First-principles data

r2SCAN-D4/SMD//B3LYP-D4 gives the cleavage of the Si–O bond in the Ti silicate model cluster SiF<sub>3</sub>-OTi(OH)<sub>3</sub> by aqueous HF (3 additional explicit H₂O, etchant at 1 mol L⁻¹, associative reaction path) (remark: this method missed its lab check; the change with temperature is unreliable; the metal has fewer neighbors than in many solids, so may react far more easily than its film; the metal may hold too few waters; forms with a further bridge, which can be much lower, were left out) a lg(k/s⁻¹) per bond from Eyring theory at 80 °C and c(etchant) = 1 mol/L of 6.4.
RPBE//r2SCAN+rVV10 gives the reaction O-H* + O-SiH(NMe2)2* → (O)2SiH(NMe2)* + HNMe2 (later ligand exchange; following O-H* + SiH(NMe2)3 → O-SiH(NMe2)2* + HNMe2; the grafted Si is bonded to one O of the surface) on hydroxylated m-HfO<sub>2</sub>(001) with 7.6 bridging OH per nm² (periodic cell with a 1.06 nm² cross section) (remark: r2SCAN+rVV10 missed its lab check on barriers; a higher saddle may lie on the way; a lower path may exist; the by-product is still bonded) an activation barrier for the reverse reaction, starting from the adsorbed products of 0.04 eV.
rev-vdW-DF2 predicts that the band of the Co-C stretch of CH bonded to two C and Co (mixed with the motion of the slab's own bonds; one mode per cell) at the reacting site after the step aniline → NHPh* + H* (aniline dissociates at a bond to H) on bare Co(0001) (0.8 nm² cell) (remark: such values missed their lab check in r2SCAN+rVV10; the product may have lower forms) has a harmonic vibrational frequency of 301 1/cm.
DFT (r2SCAN) predicts that Ce-doped ZnO (P63mc, 2.08% of Zn sites substituted, 8.8×10²⁰ cm⁻³) (neutral dopant superlattice, lattice fixed at the undoped r2SCAN value, C<sub>s</sub> site, without SOC) (remark: the same calculation in HSE06 missed its lab check; another form is close in energy, and other methods may prefer it; the relaxation didn't fully converge) has a computed carrier-induced bandgap shift at matched electron density (undoped host, uniform neutralising background) of -0.018 eV, an absorption-edge blueshift for the pristine host with as many added electrons and a uniform compensating background of 1.162 eV, a conductivity effective mass of the undoped host with an equal electron concentration in jellium of 0.437 mₑ and an unscreened plasma energy E<sub>p</sub> of the undoped host with an equal conduction-electron density on a uniform positive background of 1.67 eV.
rev-vdW-DF2 predicts that the band of the umbrella of CH3 bonded to Al (one mode per cell) at the reacting site before the step Cl* + AlMe2* → AlMe2Cl (earlier: AlMe2Cl monomer dissociates at its bond to Cl) on bare Rh(111) (1.0 nm² cell) (remark: not checked against measurements) has an infrared intensity per cell for polarization perpendicular to the surface of 3.1 km/mol.
r2SCAN+rVV10 predicts that a neutral Ga atom on Ge's site in chlorine-passivated germanium (110) surface (1.36 nm² slab cell) (remark: this method missed its lab check; includes the strain of a crowded layer) has a segregation energy from the sixth atomic layer to the top atomic layer, negative if favourable of -0.12 eV, a segregation energy from the sixth atomic layer to the second atomic layer, negative if favourable of -0.03 eV, a total-energy difference E<sub>3rd</sub> layer − E<sub>6th</sub> layer of -0.07 eV, a segregation energy from the sixth to the fourth atomic layer, negative if favourable of -0.10 eV and a segregation energy, sixth atomic layer to topmost atomic layer, Cl on the receiving site released to the gas as ½ Cl<sub>2</sub> (negative if segregation is favoured) of 1.20 eV.
HSE06 on r2SCAN geometries predicts that the O recoil in IGZO (layered, Ga/Zn-ordered structure, axes b < a < c, bonded to 3 In and 1 Zn, 182-atom cell at 0 K, kicked along [0.54 -0.85 1], 38° from pointing at a bonded neighbour, on a line that passes 0.7 Å from the O atom 4.7 Å ahead, one trajectory after a recoil of 18.8 eV) (remark: not checked against measurements; may be off, as a trajectory didn't conserve energy well) has a maximum potential energy along the trajectory relative to the perfect crystal of 15.52 eV.
detailed balance with unit sticking on rev-vdW-DF2 predicts that Al(Me-amd)(CH3)2 adsorbed on Ru(10-15) (Me-amd: N,N'-dimethylacetamidinate) (remark: this method missed its lab check on binding energies; some starts fell apart, so it may be short-lived) has a log10 of the thermal desorption rate constant k<sub>des</sub> in s⁻¹ at 400 °C of -1.5.